{"formula": "SnCd₄S₄Se", "sg": "R3m", "case": "neutral V_Cd (site 1 of 4), 30-atom host supercell", "xc": "DFT-HSE06", "electronic DOS in a window of about ±0.4 eV centered on the Fermi energy [states/eV per atom]": 0.133}
{"formula": "PtTaS₂Se₂", "sg": "P3m1", "case": "neutral Pt_Ta, 24-atom host supercell", "xc": "rVV10", "electronic DOS in a window of about ±0.4 eV centered on the Fermi energy [states/eV per atom]": 0.322}
{"formula": "Cd₂MgO₃", "sg": "Cmc2₁", "case": "(100) surface plane, thickness t = 5.3 Å", "xc": "DFT-r2SCAN", "EA [eV]": 4.05}
{"formula": "Ti₂Sr₂AsSbOF₂", "sg": "I4mm", "case": "N_O, 1 out of 4", "xc": "DFT-r2SCAN", "substitutional energy [eV]": 2.34}
{"formula": "Zr₈NO₂", "sg": "P3̄m1", "xc": "SevenNet-0 (machine-learned potential)", "V/N [Å^3/atom]": 19.0}
{"formula": "Ni₃PtB₂", "sg": "Fmm2", "xc": "TPSS", "electronic DOS in a window of about ±0.4 eV centered on the Fermi energy [states/eV per atom]": 0.601}
{"formula": "TiNb3C3", "sg": "R3m", "case": "(11-20) surface, 4.6 Å film", "xc": "DFT-r2SCAN", "electronic DOS in a window of about ±0.2 eV centered on the Fermi energy [states/eV per atom]": 0.660}
{"formula": "Cu₃IrMg₂", "sg": "R3̄m", "case": "neutral Mg_Ir, 24-atom supercell, elemental reference states", "xc": "mBEEF", "remark": "doubtful: it includes the strain energy of another functional's geometry", "formation enthalpy [eV]": 0.91}